* gaseous GaMe(NH2), name: amido(methyl)gallium: ωB97M-V//ωB97X-D3(BJ) Ga 4s share of the extra electron's orbital in the relaxed anion 34 %, Ga 4p share of the extra electron's orbital in the relaxed anion 32 %, C 2p share of the extra electron's orbital in the relaxed anion 15 %, H 1s share of the extra electron's orbital in the relaxed anion 6 %, share of the extra electron's orbital in the relaxed anion that lies outside the free atoms' occupied shells 7 %, root-mean-square radius of the extra electron's orbital in the relaxed anion 2.1 Å
* gaseous GaMe(OH), name: hydroxo(methyl)gallium: ωB97M-V//ωB97X-D3(BJ) Ga 4s share of the extra electron's orbital in the relaxed anion 33 %, Ga 4p share of the extra electron's orbital in the relaxed anion 28 %, C 2p share of the extra electron's orbital in the relaxed anion 16 %, O 2p share of the extra electron's orbital in the relaxed anion 8 %, share of the extra electron's orbital in the relaxed anion that lies outside the free atoms' occupied shells 8 %, root-mean-square radius of the extra electron's orbital in the relaxed anion 2.1 Å